First-principles data

AsB3O6 (space group C2), +3% uniaxial strain along [001], other dimensions held
functional: GLLB-SC
CBM effective mass: 1.46 m₀

InGaO3 (indium gallium oxide) (space group R3c, No. 161), +1.5% uniaxial strain along [0001]
functional: PBE+D3
CBM effective mass: 0.18 m₀

alpha-GaPO4 (space group P3121)
functional: RPBE
CBM effective mass: 0.53 m₀

SnSiO4 (space group C2), -1.2% biaxial strain in the (010) plane
functional: PBEsol
CBM effective mass: 0.64 m₀

cubic BaO3Ti, +5.4% shear strain between [001] and [110]
functional: PBEsol
CBM effective mass: 0.56 m₀
experimental value: unstrained BaO3Ti (phase not stated): electron mass = 10 m_e (smallest effective mass, slightly oxygen-deficient)

SbTe3Tl3 (space group R3m, No. 160)
functional: PW91
CBM effective mass: 0.19 m₀

Ge6N8Sr (space group Imm2, No. 44)
functional: r²SCAN
CBM effective mass: 0.89 m₀

ordered Sn0.5Ge0.5Se (space group Pmc21, No. 26), +1% biaxial strain in the (001) plane
functional: PBE
remark: doubtful
CBM effective mass: 0.26 m₀

Ge4SSe2Te (space group Pm, No. 6), -1% biaxial strain in the (001) plane
functional: LDA+SOC
CBM effective mass: 0.22 m₀

ordered Hg0.5Zn0.5Se (space group P3m1, No. 156)
functional: mBJ
CBM effective mass: 0.11 m₀

Ba2TiPbO6 (barium titanium lead oxide) (space group Amm2, No. 38), +1.5% biaxial strain in the (001) plane
functional: r²SCAN
CBM effective mass: 0.45 m₀

Sr2CaHf2O7 (space group I4mm)
functional: PBE+U
CBM effective mass: 0.52 m₀

C6GeSi5 (space group Cm, No. 8)
functional: PBE
CBM effective mass: 0.30 m₀

Cl2F2Ti (space group Cmmm, No. 65), +1% biaxial strain in the (010) plane
functional: rev-vdW-DF2
remark: doubtful
CBM effective mass: 1.52 m₀

BrMg2P (space group R3m, No. 160)
functional: RPBE
CBM effective mass: 0.22 m₀

BaSrHf2O6 (barium strontium hafnium oxide) (space group P4/mmm, No. 123), +2% uniaxial strain along [110], other dimensions held
functional: PBE
CBM effective mass: 0.49 m₀